Computed values

Crystal, Case, Theory, Remark, Lower limit of log_10[R_uptake(Cu(111))/R_uptake(HfO2)] at 150 °C, Lower limit of log_10[R_uptake(Cu(111))/R_uptake(HfO2)] at 250 °C, Lower limit of log_10[R_uptake(Cu(111))/R_uptake(HfO2)] at 350 °C, "Upper bound of log_10(r_Cu(111)/r_HfO2), r = uptake rate, at 150 °C", "Upper bound of log_10(r_Cu(111)/r_HfO2), r = uptake rate, at 250 °C", "Upper bound of log_10(r_Cu(111)/r_HfO2), r = uptake rate, at 350 °C"
bare Cu(111) versus amorphous HfO2 with 6.7 OH per nm², "initial uptake of methoxo(methyl)bis(methylcyclopentadienyl)hafnium after the inhibitor pyridine (100 Pa; a layer with a one-molecule gap in each cell wherever it stays), precursor at 10 Pa", transition-state theory on rev-vdW-DF2//r2SCAN+rVV10 (no better than guessing on published processes), "this method missed its lab check on sticking probabilities; first steps on ideal surfaces, not a film's selectivity; one patch of a glass that a learned potential made; the limits are for a further step that takes 1 s or no time; this approach missed its lab check on selectivity; uptake on Cu(111) may be too low; uptake on HfO2 may be too low", -7.8, -6.5, -5.3, 0.4, 0.2, 0.3